As measured, Au5Sn (R32) has a formation enthalpy of -34.8 kJ/mol, or -0.0601 eV/atom (ζ′, hcp).
Q: What does DFT (LDA) give for Au5Sn [R32] (remark: doubtful: it includes the strain energy of another functional's geometry)?
A: The formation energy from the elements is -0.03 eV atom⁻¹.

Q: What does WC give for rhombohedral Pt [R-3m, No. 166]?
A: The density of states N(E) averaged over approximately EF ± 0.2 eV is 1.849 states/eV per atom and the average Fermi velocity is 3.487 10⁵ m/s.

Task: estimate the DFT (r2SCAN) result for rhombohedral BeZn₃TeS₃ [R3m, No. 160].
Answer: median optical transition energy 6.337 eV

Q: What does SCAN give for MgScBi [P4/nmm]?
A: The computed band gap Eg is 0.00 eV.